Task: estimate the r2SCAN with HSE06 band edges result for Os on 6H-SiC(000-1) (remark: this method failed its lab check).
Answer: electron barrier 0.89 eV and hole barrier 2.02 eV

Task: estimate the r2SCAN with HSE06 band edges result for a crystalline CrTi gate electrode on amorphous HfO2, with 4.5 O/nm² at the interface (remark: a learned potential made the glass; doubtful).
Answer: hole barrier 4.213 eV